Calculated properties

| compound | space group | system | method | result |
|---|---|---|---|---|
| (101)-oriented Rh<sub>4</sub>Ni surface | I4/mmm, #139 | 7.9 Å slab | r2SCAN meta-GGA | average DOS within approximately ±0.2 eV of the Fermi level 1.705 states/eV per atom |
| MoNi<sub>2</sub>Zn | P4/mmm, #123 | - | BEEF-vdW | average DOS within approximately ±0.2 eV of the Fermi level 0.718 states/eV per atom; Fermi velocity averaged over the Fermi surface 3.563 10⁵ m/s |
| (11-20)-oriented BaSrPd<sub>2</sub>P<sub>2</sub> surface | P-3m1, #164 | 6.2 Å slab | WC | average DOS within approximately ±0.2 eV of the Fermi level 0.859 states/eV per atom |
| LaAu<sub>2</sub>GaSi | P4/nmm, #129 | - | r2SCAN meta-GGA | average DOS within approximately ±0.2 eV of the Fermi level 0.348 states/eV per atom |